{"formula": "Ta5Ni8", "sg": "R-3m", "xc": "PBEsol", "lowest Γ-point phonon frequency excluding acoustic modes (imaginary reported as negative) [1/cm]": 66.76}
{"formula": "NiFe3Mn", "sg": "No. 107", "xc": "PBEsol", "lowest Γ-point phonon frequency excluding acoustic modes (imaginary reported as negative) [1/cm]": 168.6}
{"formula": "Pd5V4", "sg": "No. 139", "xc": "MEAM (force field)", "lowest Γ-point phonon frequency excluding acoustic modes (imaginary reported as negative) [1/cm]": 127.5}
{"formula": "GaIn5Se3S3", "sg": "No. 8", "xc": "MACE-MPA-0+D3(BJ) (machine-learned potential)", "lowest Γ-point phonon frequency excluding acoustic modes (imaginary reported as negative) [1/cm]": 48.55}
{"formula": "Ag5Au6Ge", "sg": "No. 71", "xc": "PET-OMat-S (machine-learned potential)", "lowest Γ-point phonon frequency excluding acoustic modes (imaginary reported as negative) [1/cm]": 35.29}
{"formula": "Pt2AgCu4", "sg": "R3m", "xc": "PET-MAD-S 1.6 (machine-learned potential)", "lowest Γ-point phonon frequency excluding acoustic modes (imaginary reported as negative) [1/cm]": 37.30}
{"formula": "CoPtNi2", "sg": "I4/mmm", "xc": "EAM (force field)", "lowest Γ-point phonon frequency excluding acoustic modes (imaginary reported as negative) [1/cm]": 139.8}
{"formula": "Al5Rh4Ti", "sg": "No. 123", "xc": "PET-OMAD-S (machine-learned potential)", "lowest Γ-point phonon frequency excluding acoustic modes (imaginary reported as negative) [1/cm]": 73.29}
{"formula": "Y2La2Ge2O", "sg": "No. 139", "xc": "PBEsol", "lowest Γ-point phonon frequency excluding acoustic modes (imaginary reported as negative) [1/cm]": 78.17}
{"formula": "PdPtTe4", "sg": "No. 12", "xc": "PBEsol", "lowest Γ-point phonon frequency excluding acoustic modes (imaginary reported as negative) [1/cm]": 42.45}
{"formula": "Mo5Ta4Ti", "sg": "No. 123", "xc": "PET-OMAD-S (machine-learned potential)", "lowest Γ-point phonon frequency excluding acoustic modes (imaginary reported as negative) [1/cm]": 33.07}
{"formula": "Al3GaAs2Sb2", "sg": "No. 156", "xc": "PBEsol", "lowest Γ-point phonon frequency excluding acoustic modes (imaginary reported as negative) [1/cm]": 41.22}